Computed values

| Crystal | Space group | System | Method | Seebeck coefficient without doping at 300 K on which both models agree [μV/K] |
|---|---|---|---|---|
| ZnPo | F-43m | - | derived from Boltzmann transport at a constant relaxation time (r2SCAN's bands fitted to HSE06's, with spin-orbit coupling), and from Boltzmann transport with scattering in proportion to the density of states (r2SCAN's bands fitted to HSE06's, with spin-orbit coupling) | -67 |
| NaAc3GeTe3 | Pm-3m | - | derived from Boltzmann transport at a constant relaxation time (r2SCAN's bands fitted to HSE06's, with spin-orbit coupling), and from Boltzmann transport with scattering in proportion to the density of states (r2SCAN's bands fitted to HSE06's, with spin-orbit coupling) | -2 |
| tetragonal BaSnSb$_2$ | I$\bar{4}$2d, no. 122 | temperature: 300, bands: hse06 | derived from Boltzmann transport at a constant relaxation time (r2SCAN's bands fitted to HSE06's, with spin-orbit coupling), and from Boltzmann transport with scattering in proportion to the density of states (r2SCAN's bands fitted to HSE06's, with spin-orbit coupling) | 0.0 |
| La2BiO2 | Cmce | temperature: 300, bands: hse06 | derived from Boltzmann transport at a constant relaxation time (r2SCAN's bands fitted to HSE06's, with spin-orbit coupling), and from Boltzmann transport with scattering in proportion to the density of states (r2SCAN's bands fitted to HSE06's, with spin-orbit coupling) | 272 |
| rhombohedral Al$_2$Si$_7$As$_2$ | R3m, no. 160 | - | derived from Boltzmann transport at a constant relaxation time (r2SCAN's bands fitted to HSE06's, with spin-orbit coupling), and from Boltzmann transport with scattering in proportion to the density of states (r2SCAN's bands fitted to HSE06's, with spin-orbit coupling) | -182 |
| hexagonal HfSe | P$\bar{6}$m2, no. 187 | - | derived from Boltzmann transport at a constant relaxation time (r2SCAN's bands fitted to HSE06's, with spin-orbit coupling), and from Boltzmann transport with scattering in proportion to the density of states (r2SCAN's bands fitted to HSE06's, with spin-orbit coupling) | 12 |
| tetragonal HfS | I4$_1$md, no. 109 | - | derived from Boltzmann transport at a constant relaxation time (r2SCAN's bands fitted to HSE06's, with spin-orbit coupling), and from Boltzmann transport with scattering in proportion to the density of states (r2SCAN's bands fitted to HSE06's, with spin-orbit coupling) | 124 |